Computed values

Calculations on CsK2 in P63/mmc with r2SCAN yield an energy of formation of 0.0 eV per atom.